Within HSE06 on r²SCAN geometries, an O atom (bonded to 2 In and 3 Zn; to 2 In and 2 Zn without the defect; 2.76 Å from the defect) at an O vacancy holding one H (charge -1; as H on metal; the missing O was bonded to 1 In and 3 Zn; nearest metals Zn at 1.3 Å, In at 2.0 Å, Zn at 2.1 Å, Zn at 2.3 Å and Zn at 3.1 Å) in amorphous In-Zn oxide (In:Zn = 1:3) (remark: such values missed their lab check; a learned potential made the glass; it may ionize in a larger cell; metals trap two of the electrons, and in HSE06 such forms are almost never as stable as charge +1) is found to have an oxygen-17 quadrupolar coupling C_Q of -2.02 MHz. Within PBEsol on HSE06 geometries, the La(Hf)-W(Hf) complex in ordered Hf0.5Zr0.5O2 in Pc, monoclinic (polar orthorhombic phase, Hf and Zr in alternate (001) planes, charge -2, spin 3/2, about C1 symmetry, nucleus: Zr with 7 O at 2.08 to 2.22 Å, 3.43 Å from the atom with the most spin) (remark: not checked against measurements; the sign means little, as η is near 1) is found to have a quadrupolar coupling constant of ⁹¹Zr of -19.5 MHz. The Mg(Si)-S(O) complex in alpha-quartz SiO2 in P3_221, trigonal (energetically preferred configuration in each charge state) was studied in DD-r²SCAN (remark: not checked against measurements), where its E(−/2−) - E_VBM equals 6.17 eV, its pressure coefficient of the (-1/-2) charge transition level with respect to the valence band edge equals 61 meV/GPa and its pressure dependence of the (-1/-2) level depth below E_C, d(E_C − E_T)/dP equals 68 meV/GPa. Within PBEsol on HSE06 geometries, the Nb(Hf)-F(i) complex in m-HfO2 (charge +1, spin 1/2, about C1 symmetry, nucleus: F with 2 O at 2.09 to 2.34 Å and 3 Hf at 2.23 to 2.42 Å, part of the defect, 2.09 Å from the atom with the most spin) is found to have a N↑ − N↓ in the atom's Voronoi cell of 0.106 electrons. Within r2SCAN, Au(Al) in AlN (charge state 0, 2 unpaired spins) (remark: rough, as its electronic state depends on the k-points) is found to have an Au–N distance to the 2 nearest N neighbors of 2.12 Å, an Au–N stretching force constant for the 2 nearest N neighbors of 7.6 eV/Å², an Au–N distance (3rd to 4th nearest N atoms) of 2.19 Å and an Au–N bond-stretching force constant k (3rd–4th closest N atoms) of 4.5 eV/Å². Within HSE06 on r²SCAN+rVV10 geometries, wurtzite-structure AlN containing 8.33 at.% calcium and 8.33 at.% tin relative to total cations (fully relaxed Al40Ca4Sn4N48 supercell, one special quasi-random structure) (remark: this method missed its lab check) is found to have a calculated bandgap energy (counting any defect levels) of 3.32 eV. Sn diffusion via vacancies in orthorhombic Mo2C in Pbcn, orthorhombic (on the Mo site, paired with a V_Mo, axes a < c < b) was studied in PBEsol on r²SCAN geometries (remark: not checked against measurements; the host rearranges differently round the pair and the lone vacancy), where its solute–vacancy binding energy (positive = attractive) equals 1.49 eV. In(P) in InP (energetically preferred configuration in each charge state) was studied in HSE06 (remark: the spin is unsure), where its ε(+1/0) − E_VBM at ΔV/V = -1.5% (hydrostatic) equals 0.710 eV, its ε(+1/0) − E_VBM at ΔV/V = +1.5% (hydrostatic) equals 0.730 eV, its charge transition level ε(+1/0) relative to the VBM at -2% biaxial strain in the (001) plane, most favorable defect orientation equals 0.516 eV, its charge transition level ε(+1/0) relative to the VBM at +2% biaxial strain in the (001) plane, most favorable defect orientation equals 0.565 eV, its thermodynamic transition level (+1/0) relative to the valence band maximum, uniaxial stress along [110] giving -1% strain, energetically preferred orientation equals 0.648 eV and its thermodynamic transition level (+1/0) relative to the valence band maximum, uniaxial stress along [110] giving +1% strain, energetically preferred orientation equals 0.653 eV. Within r²SCAN-D4//ωB97X-D3(BJ) (ωB97X-V for some structures), the product adduct of the vapor-phase abstraction step ReCl5 + SiCl3 → ReCl4 + SiCl4 (spin multiplicity 4) (remark: not checked against measurements; strong spin-orbit coupling is left out) is found to have a ΔH_298 with respect to the isolated reactants of -191.3 kJ mol⁻¹. Within r2SCAN, an O atom (bonded to 3 Ga; 2.99 Å from the defect) at an O vacancy holding one H (charge +1; as H on metal; the missing O was bonded to 1 Ga and 2 Zn; nearest metals Ga at 1.8 Å, Zn at 1.9 Å, Zn at 2.6 Å, Zn at 3.4 Å and Ga at 3.4 Å) in gallium zinc oxide (amorphous, 1 Ga per 2 Zn) (remark: such values missed their lab check; a learned potential made the glass) is found to have an oxygen-17 quadrupolar coupling C_Q of 5.80 MHz and an asymmetry parameter η of the electric field gradient tensor of 0.34. Within r2SCAN, As on the Si site at the Si-terminated NiSi2(111)/Si-terminated 3C-SiC(111) coincidence interface (Γ = 1/1.13 atoms/nm², 9:13 interface supercell, twisted by 13.9°, SiC lattice strained 2.9% and 2.9%) (remark: this method missed its lab check; an idealized interface, with no sites tried inside the SiC; the conductor would break within itself first; includes a transfer of charge that parted faces wouldn't have) is found to have a solute-induced change in the work of separation per solute atom in the Rice-Wang model, solute on the SiC side after fracture (negative = embrittling) of -1.61 eV and a ΔW_sep (solute on the SiC fracture surface) of -0.23 J/m^2. the CH3* → CH2* + H* step on RhAl(110) with Al/Rh termination and a CH3 precoverage of 7.9 nm⁻² (supercell area of 1.01 nm²) was studied in optB88-vdW//rev-vdW-DF2 (remark: the same calculation in rev-vdW-DF2 missed its lab check on clean surfaces' barriers), where its forward barrier E_a,fwd, referenced to the adsorbed reactant equals 0.89 eV, its transition-state energy relative to the separately adsorbed products equals 0.53 eV and its ΔΔE_TS (covered − clean, each vs. gas phase) equals 1.20 eV.